N2O* → NO* + N* on Cp-precovered Ir(111) (1.9 Cp/nm²), 1.61 nm² cell / rev-vdW-DF2 (remark: this method missed its lab check on clean surfaces' barriers; the layer rearranges into a lower form than its reference; the layer has a lower arrangement that the search missed; the barrier may be too high, as the path starts above the reactants' lowest state; counts from the reactant's rearranged layer; the top may be too high, as its layer is in a higher form than the reactant's) / energy barrier for the surface reaction from the adsorbed initial state 0.68 eV
CH3CH(CH3)OH* → CH3CH(CH2)OH* + H* on acac-precovered Mo(110) (2.3 acac/nm²), 1.75 nm² cell, acac: acetylacetonate / RPBE//rev-vdW-DF2 (remark: the layer has a lower arrangement that the search missed; the reactant is unbound in this method, so this means little) / energy barrier for the surface reaction from the adsorbed initial state 0.96 eV